At the GGA-PBEsol level, Pb<sub>2</sub>TeSeO<sub>6</sub> [No. 6] (on the lattice of Ba2TeSeO6) shows an electron effective mass m* of 0.50 m_e.
At the GGA-PBEsol level, Ta3NbO10 [Pm] (at 20 GPa) shows an electron effective mass m* of 0.52 m_e.
At the GLLB-SC level, low quartz (silicon dioxide) shows an electron effective mass m* of 0.53 m_e. As measured, SiO2 (amorphous) has an electron mass of 0.5 m_e (film, tunnelling effective mass, thermally grown thin oxide, Fowler-Nordheim tunnelling).
According to PBEsol+D3, ordered Ga<sub>0.4</sub>Al<sub>0.6</sub>Sb [No. 8] (-3% biaxial strain in the (001) plane) has an electron effective mass m* of 0.15 m_e.
According to GGA-PBEsol, Zn<sub>3</sub>SSe<sub>2</sub> [No. 156] has an electron effective mass m* of 0.12 m_e.
At the SCAN level, In<sub>6</sub>MoO<sub>12</sub> [No. 148] (remark: doubtful) shows an electron effective mass m* of 0.29 m_e.
According to rev-vdW-DF2, ordered W<sub>0.5</sub>Mo<sub>0.5</sub>S<sub>2</sub> [No. 51] has an electron effective mass m* of 0.62 m_e.
At the DFT-LDA level, cubic K3Sb [Fm-3m] (at 1 GPa) shows an electron effective mass m* of 0.14 m_e.